Relaxed structures from a DFT study of Hf(NEtMe)4 adsorbed on bare Al(111)

They can include metastable forms and reference structures, such as a clean host or a free molecule. Learned potentials proposed many of the starting structures, and made any amorphous part.

A slab (Al84C12H32HfN4), relaxed in r2SCAN+rVV10 with the first 42 atoms held:
133
Lattice="12.924 0 0 -6.462 11.1925 0 0 0 31" pbc="T T F"
Al 8.616 0 5
Al 11.385 0.533 5
Al 1.231 1.066 5
Al 4 1.599 5
Al 6.77 2.132 5
Al 9.539 2.665 5
Al -0.615 3.198 5
Al 2.154 3.731 5
Al 4.923 4.264 5
Al 7.693 4.797 5
Al -2.462 5.33 5
Al 0.308 5.863 5
Al 3.077 6.396 5
Al 5.847 6.929 5
Al -4.308 7.462 5
Al -1.539 7.995 5
Al 1.231 8.528 5
Al 4 9.061 5
Al 6.77 9.594 5
Al -3.385 10.127 5
Al -0.615 10.66 5
Al 4.308 0 7.303
Al 7.077 0.533 7.303
Al 9.847 1.066 7.303
Al -0.308 1.599 7.303
Al 2.462 2.132 7.303
Al 5.231 2.665 7.303
Al 8.001 3.198 7.303
Al -2.154 3.731 7.303
Al 0.615 4.264 7.303
Al 3.385 4.797 7.303
Al 6.154 5.33 7.303
Al 8.924 5.863 7.303
Al -1.231 6.396 7.303
Al 1.539 6.929 7.303
Al 4.308 7.462 7.303
Al 7.077 7.995 7.303
Al -3.077 8.528 7.303
Al -0.308 9.061 7.303
Al 2.462 9.594 7.303
Al 5.231 10.127 7.303
Al -4.923 10.66 7.303
Al 0.029 0.018 9.616
Al 2.73 0.533 9.639
Al 5.536 1.078 9.591
Al 8.301 1.618 9.603
Al 11.072 2.148 9.585
Al 0.92 2.647 9.605
Al 3.682 3.207 9.588
Al 6.453 3.749 9.589
Al 9.228 4.277 9.591
Al -0.922 4.816 9.593
Al 1.837 5.342 9.598
Al 4.605 5.871 9.599
Al 7.395 6.439 9.599
Al -2.803 6.956 9.591
Al -0.001 7.477 9.593
Al 2.757 7.997 9.595
Al 5.543 8.548 9.593
Al -1.868 9.619 9.603
Al 0.914 10.136 9.604
Al 3.685 10.67 9.575
Al -4.61 9.048 9.702
Al 8.613 0.023 11.925
Al 11.382 0.553 11.852
Al 3.986 1.61 11.872
Al 6.76 2.166 11.93
Al 9.522 2.687 11.917
Al -0.629 3.207 11.888
Al 2.131 3.728 11.877
Al 4.904 4.277 11.907
Al 7.684 4.849 11.859
Al -2.489 5.36 11.888
Al 0.292 5.881 11.919
Al 3.06 6.397 11.94
Al 5.832 6.952 11.902
Al -1.57 8.014 11.859
Al 1.205 8.535 11.935
Al 3.957 9.064 11.858
Al 6.741 9.605 11.942
Al -0.611 10.684 11.905
Al -3.399 10.149 12.004
Al 1.219 1.043 12.498
Al -4.341 7.518 12.543
H 5.026 10.054 14.307
N 1.26 1.013 14.505
H 2.29 2.866 14.47
H 8.297 4.88 14.451
N -4.265 7.665 14.517
H 12.067 0.984 14.587
H -2.189 8.083 14.602
H 3.304 1.461 14.716
H -2.052 10.434 14.705
H -2.573 6.376 14.776
H 6.711 6.926 14.779
H -0.146 2.574 14.864
Hf -4.839 9.938 14.886
C 2.346 1.903 15.004
C -2.91 7.386 15.034
C -0.02 1.499 15.058
H 4.652 8.573 15.163
C 7.686 6.818 15.266
C 4.986 9.615 15.308
C 8.035 5.341 15.407
H 3.009 10.401 15.557
H 7.167 4.808 15.801
C -2.071 10.449 15.803
N 6.341 9.609 15.856
H 4.756 0.244 16.118
H -0.082 1.329 16.136
H 8.868 5.18 16.093
H -2.881 7.498 16.123
H -1.348 9.695 16.139
C 3.939 10.358 16.13
H 10.713 0.188 16.348
H 7.579 7.217 16.28
N -3.414 10.203 16.31
C 2.333 2.205 16.495
H 3.282 2.67 16.77
H 1.539 2.905 16.758
H 2.209 1.304 17.09
H 3.723 9.856 17.075
C 6.338 9.103 17.221
H 5.744 8.18 17.29
H 7.344 8.863 17.561
C -3.444 10.266 17.767
H 5.914 9.825 17.928
H -4.462 10.486 18.101
H -2.831 11.119 18.093
H -3.588 8.15 18.247
H -1.931 8.749 18.151
C -2.944 9.005 18.465
H -2.931 9.152 19.547

A slab (Al84C12H32HfN4), relaxed in r2SCAN+rVV10 with the first 42 atoms held:
133
Lattice="12.924 0 0 -6.462 11.1925 0 0 0 31" pbc="T T F"
Al 8.616 0 5
Al 11.385 0.533 5
Al 1.231 1.066 5
Al 4 1.599 5
Al 6.77 2.132 5
Al 9.539 2.665 5
Al -0.615 3.198 5
Al 2.154 3.731 5
Al 4.923 4.264 5
Al 7.693 4.797 5
Al -2.462 5.33 5
Al 0.308 5.863 5
Al 3.077 6.396 5
Al 5.847 6.929 5
Al -4.308 7.462 5
Al -1.539 7.995 5
Al 1.231 8.528 5
Al 4 9.061 5
Al 6.77 9.594 5
Al -3.385 10.127 5
Al -0.615 10.66 5
Al 4.308 0 7.303
Al 7.077 0.533 7.303
Al 9.847 1.066 7.303
Al -0.308 1.599 7.303
Al 2.462 2.132 7.303
Al 5.231 2.665 7.303
Al 8.001 3.198 7.303
Al -2.154 3.731 7.303
Al 0.615 4.264 7.303
Al 3.385 4.797 7.303
Al 6.154 5.33 7.303
Al 8.924 5.863 7.303
Al -1.231 6.396 7.303
Al 1.539 6.929 7.303
Al 4.308 7.462 7.303
Al 7.077 7.995 7.303
Al -3.077 8.528 7.303
Al -0.308 9.061 7.303
Al 2.462 9.594 7.303
Al 5.231 10.127 7.303
Al -4.923 10.66 7.303
Al 0 0.02 9.602
Al 2.759 0.551 9.613
Al 5.524 1.075 9.598
Al 8.309 1.632 9.596
Al 11.058 2.157 9.613
Al 0.92 2.679 9.603
Al 3.685 3.201 9.6
Al 6.475 3.749 9.603
Al -0.957 4.814 9.594
Al 1.848 5.336 9.588
Al 4.612 5.874 9.584
Al 7.39 6.392 9.605
Al -2.772 6.909 9.603
Al -0.005 7.478 9.583
Al 2.77 8.01 9.598
Al 5.539 8.543 9.598
Al -4.621 9.078 9.602
Al -1.86 9.609 9.595
Al 0.911 10.139 9.585
Al 3.689 10.675 9.586
Al 9.245 4.293 9.703
Al 8.604 0.01 11.866
Al 11.369 0.538 11.895
Al 1.201 1.085 11.945
Al 3.975 1.604 11.94
Al 6.737 2.132 11.89
Al -0.655 3.233 11.905
Al 2.136 3.742 11.933
Al 4.904 4.28 11.889
Al 0.279 5.874 11.851
Al 3.053 6.408 11.921
Al 5.83 6.94 11.879
Al 8.608 7.45 11.892
Al -1.554 7.996 11.871
Al 1.221 8.547 11.905
Al 3.993 9.069 11.928
Al 6.759 9.597 11.947
Al -3.408 10.139 11.936
Al -0.638 10.661 11.922
Al 9.511 2.689 12.046
Al 7.687 4.799 12.046
Al -2.468 5.352 12.593
H 0.007 6.814 14.465
H 11.026 1.008 14.581
H -0.639 4.332 14.626
N -2.424 5.434 14.614
H 7.53 0.987 14.693
H 5.329 5.888 14.692
H -2.424 7.576 14.736
H 5.284 3.467 14.759
H 2.501 11.188 14.794
H 6.865 6.728 14.882
H 8.928 6.828 14.901
N 9.28 2.017 15.221
Hf 8.879 4.026 15.245
N 6.949 4.659 15.234
C -1.109 5.107 15.242
C -2.939 6.707 15.161
C 8.438 0.829 15.286
C 6.252 5.922 15.291
C 10.678 1.664 15.395
H 11.324 2.546 15.378
H 6.659 2.597 15.381
C -0.14 6.269 15.401
C 6.081 3.523 15.518
H 0.832 5.878 15.709
H -1.291 4.676 16.235
H -2.839 6.732 16.248
H -0.472 6.98 16.159
H 10.861 1.139 16.343
H 5.968 6.2 16.315
C 8.055 0.421 16.704
H 1.014 10.687 16.688
C 5.471 3.508 16.916
H 4.896 2.591 17.06
H 4.794 4.35 17.065
H 7.449 1.197 17.177
N 9.191 4.394 17.243
H 8.938 0.257 17.325
H 7.998 6.133 17.259
H 10.628 2.916 17.552
H 6.253 3.553 17.678
C 8.527 5.476 17.948
C 10.08 3.66 18.131
H -2.086 4.348 18.546
H 9.253 6.092 18.502
H 7.788 5.116 18.677
H 8.588 2.303 18.919
C 9.38 2.955 19.291
H 10.095 2.345 19.847
H 8.938 3.665 19.991

A slab (Al84), relaxed in r2SCAN+rVV10 with the first 42 atoms held:
84
Lattice="12.924 0 0 -6.462 11.1925 0 0 0 24" pbc="T T F"
Al 8.616 0 5
Al 11.385 0.533 5
Al 1.231 1.066 5
Al 4 1.599 5
Al 6.77 2.132 5
Al 9.539 2.665 5
Al -0.615 3.198 5
Al 2.154 3.731 5
Al 4.923 4.264 5
Al 7.693 4.797 5
Al -2.462 5.33 5
Al 0.308 5.863 5
Al 3.077 6.396 5
Al 5.847 6.929 5
Al -4.308 7.462 5
Al -1.539 7.995 5
Al 1.231 8.528 5
Al 4 9.061 5
Al 6.77 9.594 5
Al -3.385 10.127 5
Al -0.615 10.66 5
Al 4.308 0 7.303
Al 7.077 0.533 7.303
Al 9.847 1.066 7.303
Al -0.308 1.599 7.303
Al 2.462 2.132 7.303
Al 5.231 2.665 7.303
Al 8.001 3.198 7.303
Al -2.154 3.731 7.303
Al 0.615 4.264 7.303
Al 3.385 4.797 7.303
Al 6.154 5.33 7.303
Al 8.924 5.863 7.303
Al -1.231 6.396 7.303
Al 1.539 6.929 7.303
Al 4.308 7.462 7.303
Al 7.077 7.995 7.303
Al -3.077 8.528 7.303
Al -0.308 9.061 7.303
Al 2.462 9.594 7.303
Al 5.231 10.127 7.303
Al -4.923 10.66 7.303
Al -0.005 0.015 9.603
Al 2.764 0.548 9.604
Al 5.534 1.081 9.604
Al 8.303 1.614 9.604
Al 11.073 2.147 9.603
Al 0.918 2.68 9.603
Al 3.688 3.213 9.603
Al 6.457 3.746 9.603
Al 9.226 4.279 9.604
Al -0.928 4.812 9.603
Al 1.841 5.345 9.603
Al 4.611 5.878 9.603
Al 7.38 6.411 9.603
Al -2.774 6.944 9.603
Al -0.005 7.477 9.603
Al 2.765 8.01 9.603
Al 5.534 8.543 9.603
Al -4.621 9.076 9.603
Al -1.852 9.609 9.604
Al 0.918 10.142 9.603
Al 3.688 10.675 9.603
Al 8.602 0.016 11.933
Al 11.372 0.549 11.933
Al 1.217 1.082 11.933
Al 3.986 1.615 11.933
Al 6.756 2.148 11.933
Al 9.525 2.681 11.933
Al -0.629 3.214 11.932
Al 2.14 3.747 11.932
Al 4.91 4.28 11.933
Al 7.679 4.813 11.932
Al -2.476 5.346 11.932
Al 0.294 5.879 11.932
Al 3.063 6.412 11.933
Al 5.833 6.945 11.932
Al 8.602 7.478 11.931
Al -1.553 8.011 11.932
Al 1.217 8.544 11.933
Al 3.987 9.077 11.933
Al 6.756 9.61 11.932
Al -3.399 10.143 11.932
Al -0.629 10.676 11.933

The free adsorbate (C12H32HfN4), relaxed in r2SCAN+rVV10:
49
C12H32HfN4
Hf 0.388 -0.141 -0.235
C 1.157 0.536 3.603
C 1.465 1.023 2.19
N 1.781 -0.027 1.234
C 3.007 -0.738 1.513
H 0.327 -0.171 3.589
H 2.021 0.042 4.049
H 0.886 1.374 4.248
H 2.285 1.761 2.227
H 0.586 1.578 1.82
H 3.228 -1.424 0.693
H 3.858 -0.048 1.615
H 2.958 -1.331 2.436
C -3.309 0.842 1.165
C -2.685 -0.147 0.184
N -1.4 -0.676 0.608
C -1.512 -1.651 1.674
H -2.644 1.696 1.309
H -3.489 0.383 2.138
H -4.267 1.21 0.79
H -3.389 -0.977 0.005
H -2.559 0.357 -0.782
H -1.964 -1.241 2.588
H -0.523 -2.026 1.952
H -2.121 -2.515 1.367
C -0.173 3.978 -0.526
C 0.827 2.916 -0.977
N 0.234 1.619 -1.239
C -0.591 1.58 -2.433
H -0.688 3.653 0.381
H -0.926 4.172 -1.291
H 0.335 4.921 -0.314
H 1.352 3.273 -1.878
H 1.592 2.793 -0.204
H -0.914 0.551 -2.64
H -0.035 1.922 -3.318
H -1.502 2.189 -2.353
C -0.669 -3.483 -1.974
C 0.571 -2.993 -1.231
N 0.936 -1.615 -1.523
C 1.545 -1.441 -2.826
H -0.897 -4.518 -1.71
H -0.532 -3.438 -3.055
H -1.527 -2.861 -1.71
H 1.424 -3.655 -1.451
H 0.389 -3.087 -0.152
H 0.879 -1.722 -3.654
H 2.458 -2.045 -2.924
H 1.823 -0.395 -2.975

A slab (Al84C12H32HfN4), relaxed in rev-vdW-DF2 with the first 42 atoms held:
133
Lattice="13.0959 0 0 -6.548 11.3414 0 0 0 31.4123" pbc="T T F"
Al 8.731 0 5.066
Al 11.536 0.54 5.066
Al 1.247 1.08 5.066
Al 4.053 1.62 5.066
Al 6.86 2.16 5.066
Al 9.666 2.7 5.066
Al -0.623 3.24 5.066
Al 2.183 3.781 5.066
Al 4.989 4.321 5.066
Al 7.795 4.861 5.066
Al -2.495 5.401 5.066
Al 0.312 5.941 5.066
Al 3.118 6.481 5.066
Al 5.925 7.021 5.066
Al -4.365 7.561 5.066
Al -1.56 8.101 5.066
Al 1.247 8.641 5.066
Al 4.053 9.181 5.066
Al 6.86 9.722 5.066
Al -3.43 10.262 5.066
Al -0.623 10.802 5.066
Al 4.365 0 7.4
Al 7.171 0.54 7.4
Al 9.978 1.08 7.4
Al -0.312 1.62 7.4
Al 2.495 2.16 7.4
Al 5.301 2.7 7.4
Al 8.107 3.24 7.4
Al -2.183 3.781 7.4
Al 0.623 4.321 7.4
Al 3.43 4.861 7.4
Al 6.236 5.401 7.4
Al 9.043 5.941 7.4
Al -1.247 6.481 7.4
Al 1.56 7.021 7.4
Al 4.365 7.561 7.4
Al 7.171 8.101 7.4
Al -3.118 8.641 7.4
Al -0.312 9.181 7.4
Al 2.495 9.722 7.4
Al 5.301 10.262 7.4
Al -4.989 10.802 7.4
Al 0.049 0.017 9.73
Al 5.624 1.092 9.706
Al 8.426 1.641 9.725
Al 11.232 2.176 9.703
Al 0.946 2.679 9.715
Al 3.743 3.249 9.707
Al 6.551 3.798 9.706
Al 9.367 4.335 9.709
Al -0.918 4.882 9.709
Al 1.877 5.416 9.717
Al 4.679 5.946 9.721
Al 7.509 6.53 9.712
Al -2.834 7.052 9.702
Al 0.02 7.577 9.709
Al 2.811 8.1 9.719
Al 5.635 8.659 9.719
Al -1.885 9.747 9.716
Al 0.945 10.27 9.723
Al 3.747 10.81 9.695
Al 2.773 0.539 9.757
Al -4.657 9.168 9.836
Al 11.561 0.546 11.992
Al 4.052 1.62 12.011
Al -0.612 3.232 12.027
Al 2.176 3.764 12.015
Al 7.81 4.92 11.994
Al -2.503 5.429 12.029
Al -1.575 8.113 11.986
Al 4.031 9.177 12.006
Al -0.601 10.821 12.035
Al 8.746 0.019 12.082
Al 6.868 2.194 12.079
Al 9.671 2.716 12.07
Al 4.989 4.325 12.061
Al 0.315 5.95 12.069
Al 3.122 6.474 12.1
Al 5.939 7.034 12.055
Al 1.24 8.642 12.09
Al 6.859 9.718 12.1
Al -3.43 10.273 12.154
Al 1.266 1.033 12.644
Al -4.366 7.623 12.711
H 5.217 9.947 14.459
H 2.234 2.917 14.615
H 8.415 4.978 14.577
H 12.267 0.871 14.7
N 1.294 1.005 14.662
N -4.252 7.772 14.694
H -2.162 8.176 14.739
H -2.032 10.6 14.682
H 3.324 1.554 14.873
H -2.557 6.459 14.918
H -0.199 2.511 14.978
H 6.881 7.052 14.961
Hf -4.787 10.08 15.037
C -0.022 1.437 15.187
C 2.336 1.952 15.159
C -2.886 7.479 15.187
C 7.865 6.924 15.444
H 4.952 8.504 15.443
C 5.214 9.584 15.501
C 8.193 5.435 15.555
H 3.168 10.218 15.724
C -1.978 10.639 15.787
H 7.321 4.909 15.974
N 6.574 9.716 16.032
H 4.953 0.303 16.055
H -1.221 9.892 16.092
H 9.051 5.244 16.216
H -0.1 1.272 16.274
H -2.833 7.587 16.284
C 4.116 10.312 16.278
H 10.885 0.042 16.39
N -3.288 10.395 16.387
H 7.771 7.314 16.472
C 2.302 2.262 16.653
H 3.228 2.79 16.93
H 1.461 2.918 16.914
H 2.233 1.352 17.261
H 3.96 9.884 17.279
C 6.636 9.313 17.434
H 6.084 8.366 17.595
H 7.672 9.135 17.755
C -3.227 10.498 17.845
H 3.933 0.041 18.11
H 6.203 10.072 18.111
H -1.645 9.022 18.173
H -4.234 10.701 18.243
H -3.29 8.386 18.404
C -2.648 9.268 18.549
H -2.564 9.455 19.63

A slab (Al84C12H32HfN4), relaxed in vdW-DF2 with the first 42 atoms held:
133
Lattice="13.2549 0 0 -6.6274 11.4791 0 0 0 31.7936" pbc="T T F"
Al 8.837 0 5.128
Al 11.677 0.547 5.128
Al 1.263 1.093 5.128
Al 4.102 1.64 5.128
Al 6.943 2.187 5.128
Al 9.783 2.733 5.128
Al -0.631 3.28 5.128
Al 2.209 3.826 5.128
Al 5.049 4.373 5.128
Al 7.89 4.92 5.128
Al -2.525 5.466 5.128
Al 0.316 6.013 5.128
Al 3.156 6.56 5.128
Al 5.997 7.106 5.128
Al -4.418 7.653 5.128
Al -1.578 8.2 5.128
Al 1.263 8.746 5.128
Al 4.102 9.293 5.128
Al 6.943 9.84 5.128
Al -3.472 10.386 5.128
Al -0.631 10.933 5.128
Al 4.418 0 7.49
Al 7.258 0.547 7.49
Al 10.099 1.093 7.49
Al -0.316 1.64 7.49
Al 2.525 2.187 7.49
Al 5.365 2.733 7.49
Al 8.206 3.28 7.49
Al -2.209 3.826 7.49
Al 0.631 4.373 7.49
Al 3.472 4.92 7.49
Al 6.312 5.466 7.49
Al 9.153 6.013 7.49
Al -1.262 6.56 7.49
Al 1.578 7.106 7.49
Al 4.418 7.653 7.49
Al 7.258 8.2 7.49
Al -3.156 8.746 7.49
Al -0.316 9.293 7.49
Al 2.525 9.84 7.49
Al 5.365 10.386 7.49
Al -5.049 10.933 7.49
Al 0.06 0.006 9.816
Al 2.816 0.535 9.835
Al 5.696 1.095 9.818
Al 8.54 1.657 9.832
Al 11.377 2.197 9.817
Al 0.962 2.719 9.805
Al 3.789 3.281 9.821
Al 6.635 3.836 9.806
Al 9.488 4.389 9.823
Al -0.926 4.945 9.813
Al 1.91 5.483 9.822
Al 4.744 6.009 9.823
Al 7.613 6.618 9.805
Al -2.865 7.148 9.796
Al 0.03 7.674 9.817
Al 2.864 8.191 9.83
Al 5.738 8.765 9.842
Al -1.922 9.86 9.839
Al 0.962 10.389 9.832
Al 3.803 10.933 9.805
Al -4.701 9.308 10.024
Al 11.75 0.527 12.12
Al 4.06 1.596 12.14
Al 2.196 3.787 12.146
Al 7.913 4.974 12.114
Al -1.618 8.188 12.132
Al 4.103 9.278 12.14
Al 8.863 0.009 12.214
Al 6.946 2.205 12.2
Al 9.801 2.728 12.208
Al -0.603 3.25 12.165
Al 5.048 4.347 12.184
Al -2.533 5.488 12.169
Al 0.325 6.018 12.197
Al 3.171 6.54 12.229
Al 6.033 7.088 12.185
Al 1.257 8.744 12.222
Al -0.629 10.935 12.169
Al 6.984 9.799 12.332
Al -3.514 10.339 12.434
Al 1.293 1.002 12.977
Al -4.428 7.671 13.081
H 5.326 9.953 14.816
H 8.356 4.947 14.888
H 12.419 0.86 15.035
N 1.297 0.988 15.012
H 2.251 2.907 14.98
H -1.912 10.652 15.045
N -4.306 7.754 15.076
H -2.201 8.137 15.134
H 3.329 1.551 15.262
H -0.219 2.49 15.319
H -2.605 6.431 15.291
H 6.97 7.069 15.392
Hf -4.845 10.142 15.391
C -0.046 1.425 15.528
C 2.349 1.956 15.524
C -2.92 7.442 15.569
C 7.955 6.897 15.835
H 5.035 8.54 15.816
C 8.231 5.379 15.882
C 5.295 9.612 15.853
H 3.238 10.257 16.013
C -1.903 10.701 16.137
H 5.095 0.219 16.419
H 7.377 4.883 16.353
N 6.656 9.759 16.429
H 9.12 5.14 16.469
H -1.177 9.957 16.489
H -0.135 1.262 16.605
C 4.162 10.362 16.588
H -2.869 7.533 16.658
N -3.258 10.469 16.688
H 4.382 11.427 16.686
H 7.909 7.25 16.87
C 2.3 2.279 17.03
H 3.217 2.807 17.306
H 1.46 2.931 17.275
H 2.228 1.382 17.642
H 3.982 9.955 17.585
C 6.681 9.345 17.848
H 6.133 8.401 17.987
H 7.701 9.176 18.193
C -3.256 10.586 18.165
H -2.666 11.47 18.446
H 6.226 10.095 18.507
H -4.273 10.779 18.514
H -1.68 9.119 18.593
H -3.319 8.475 18.745
C -2.696 9.356 18.914
H -2.671 9.554 19.989

A slab (Al84), relaxed in rev-vdW-DF2 with the first 42 atoms held:
84
Lattice="13.0959 0 0 -6.548 11.3414 0 0 0 31.4123" pbc="T T F"
Al 8.731 0 5.066
Al 11.536 0.54 5.066
Al 1.247 1.08 5.066
Al 4.053 1.62 5.066
Al 6.86 2.16 5.066
Al 9.666 2.7 5.066
Al -0.623 3.24 5.066
Al 2.183 3.781 5.066
Al 4.989 4.321 5.066
Al 7.795 4.861 5.066
Al -2.495 5.401 5.066
Al 0.312 5.941 5.066
Al 3.118 6.481 5.066
Al 5.925 7.021 5.066
Al -4.365 7.561 5.066
Al -1.56 8.101 5.066
Al 1.247 8.641 5.066
Al 4.053 9.181 5.066
Al 6.86 9.722 5.066
Al -3.43 10.262 5.066
Al -0.623 10.802 5.066
Al 4.365 0 7.4
Al 7.171 0.54 7.4
Al 9.978 1.08 7.4
Al -0.312 1.62 7.4
Al 2.495 2.16 7.4
Al 5.301 2.7 7.4
Al 8.107 3.24 7.4
Al -2.183 3.781 7.4
Al 0.623 4.321 7.4
Al 3.43 4.861 7.4
Al 6.236 5.401 7.4
Al 9.043 5.941 7.4
Al -1.247 6.481 7.4
Al 1.56 7.021 7.4
Al 4.365 7.561 7.4
Al 7.171 8.101 7.4
Al -3.118 8.641 7.4
Al -0.312 9.181 7.4
Al 2.495 9.722 7.4
Al 5.301 10.262 7.4
Al -4.989 10.802 7.4
Al 0.003 0.015 9.726
Al 2.808 0.555 9.726
Al 5.615 1.095 9.726
Al 8.421 1.636 9.726
Al 11.228 2.176 9.726
Al 0.938 2.716 9.726
Al 3.744 3.256 9.726
Al 6.551 3.796 9.726
Al 9.356 4.336 9.726
Al -0.933 4.876 9.726
Al 1.873 5.416 9.726
Al 4.68 5.956 9.726
Al 7.486 6.496 9.726
Al -2.803 7.037 9.726
Al 0.003 7.577 9.726
Al 2.808 8.117 9.726
Al 5.615 8.657 9.726
Al -4.675 9.197 9.726
Al -1.868 9.737 9.726
Al 0.938 10.277 9.726
Al 3.744 10.817 9.726
Al 8.726 0.013 12.086
Al 11.532 0.553 12.086
Al 1.243 1.093 12.086
Al 4.049 1.633 12.086
Al 6.855 2.173 12.086
Al 9.662 2.713 12.086
Al -0.628 3.253 12.086
Al 2.178 3.793 12.086
Al 4.984 4.333 12.086
Al 7.791 4.874 12.086
Al -2.499 5.414 12.086
Al 0.307 5.954 12.086
Al 3.114 6.494 12.086
Al 5.92 7.034 12.086
Al -4.37 7.574 12.086
Al -1.564 8.114 12.086
Al 1.243 8.654 12.086
Al 4.049 9.194 12.086
Al 6.855 9.734 12.086
Al -3.434 10.274 12.086
Al -0.628 10.814 12.086

A slab (Al84), relaxed in vdW-DF2 with the first 42 atoms held:
84
Lattice="13.2549 0 0 -6.6274 11.4791 0 0 0 31.7936" pbc="T T F"
Al 8.837 0 5.128
Al 11.677 0.547 5.128
Al 1.263 1.093 5.128
Al 4.102 1.64 5.128
Al 6.943 2.187 5.128
Al 9.783 2.733 5.128
Al -0.631 3.28 5.128
Al 2.209 3.826 5.128
Al 5.049 4.373 5.128
Al 7.89 4.92 5.128
Al -2.525 5.466 5.128
Al 0.316 6.013 5.128
Al 3.156 6.56 5.128
Al 5.997 7.106 5.128
Al -4.418 7.653 5.128
Al -1.578 8.2 5.128
Al 1.263 8.746 5.128
Al 4.102 9.293 5.128
Al 6.943 9.84 5.128
Al -3.472 10.386 5.128
Al -0.631 10.933 5.128
Al 4.418 0 7.49
Al 7.258 0.547 7.49
Al 10.099 1.093 7.49
Al -0.316 1.64 7.49
Al 2.525 2.187 7.49
Al 5.365 2.733 7.49
Al 8.206 3.28 7.49
Al -2.209 3.826 7.49
Al 0.631 4.373 7.49
Al 3.472 4.92 7.49
Al 6.312 5.466 7.49
Al 9.153 6.013 7.49
Al -1.262 6.56 7.49
Al 1.578 7.106 7.49
Al 4.418 7.653 7.49
Al 7.258 8.2 7.49
Al -3.156 8.746 7.49
Al -0.316 9.293 7.49
Al 2.525 9.84 7.49
Al 5.365 10.386 7.49
Al -5.049 10.933 7.49
Al 0.021 0.018 9.826
Al 2.86 0.564 9.826
Al 5.701 1.111 9.825
Al 8.542 1.657 9.825
Al 11.382 2.204 9.825
Al 0.968 2.749 9.825
Al 3.808 3.297 9.825
Al 6.648 3.843 9.825
Al 9.489 4.39 9.825
Al -0.926 4.937 9.825
Al 1.914 5.483 9.824
Al 4.755 6.03 9.825
Al 7.595 6.577 9.825
Al -2.82 7.124 9.825
Al 0.021 7.67 9.825
Al 2.862 8.216 9.824
Al 5.702 8.763 9.825
Al -4.713 9.309 9.825
Al -1.873 9.856 9.826
Al 0.968 10.403 9.825
Al 3.808 10.95 9.825
Al 8.853 0.008 12.207
Al 11.694 0.555 12.209
Al 1.28 1.101 12.209
Al 4.119 1.648 12.208
Al 6.959 2.195 12.207
Al 9.799 2.742 12.209
Al -0.614 3.287 12.208
Al 2.227 3.834 12.207
Al 5.066 4.381 12.208
Al 7.906 4.928 12.208
Al -2.509 5.475 12.208
Al 0.333 6.021 12.208
Al 3.172 6.567 12.207
Al 6.012 7.115 12.208
Al -4.402 7.661 12.209
Al -1.561 8.208 12.209
Al 1.279 8.754 12.206
Al 4.119 9.301 12.207
Al 6.96 9.847 12.209
Al -3.455 10.394 12.209
Al -0.615 10.941 12.207
